Calculated properties

Compound & System & Theory & Remark & Infrared intensity (per cell, field normal to the surface) [km/mol] \\
\hline
amorphous SiO2 with 4.1 OH per nm² & band of the Si-O stretch of OH bonded to Si (mixed with the bend of OH bonded to Si; motion of the slab's own bonds; the lower in wavenumber of 2 such; one mode per cell) at the reacting site after the step O-H* + SiCl4 → O-SiCl3* + HCl, 1.5 nm² cell & rev-vdW-DF2 & not checked against measurements; one small patch, and a learned potential made the glass; the product may have lower forms & 53 \\